First-principles data

| Formula | Space group | Case | Method | Computed minimum vertical band gap [eV] | observed |
|---|---|---|---|---|---|
| Rb2SrBaBr6 | P21/c | - | DFT-PBE | 4.402 | - |
| SnSiC2 | P-3m1 | - | HSE06@PBE | 1.712 | - |
| In2S3 | R-3m | +2% uniaxial strain along [1-100], other dimensions held | HSE06@PBE | 1.721 | unstrained In2S3 (β, I41/amd): smallest direct gap = 2.0 eV (300 K, optical) |
| Pb2SnTiO6 | P4/mmm | - | PBE0 | 3.782 | - |
| ordered Ge0.25Si0.75O2 | C2/m | -2.4% biaxial strain in the (001) plane, other dimensions held | HSE06@PBE | 6.725 | - |
| tetragonal zircon BiVO4 | I41/amd | at 12 GPa | DFT (LDA) | 1.982 | - |
| La2LuYO6 | Pm | - | HSE03 | 5.404 | - |
| ordered Si0.5Ge0.5 | R-3m | +1% biaxial strain in the (0001) plane, other dimensions held | DFT-PBEsol | 0.715 | - |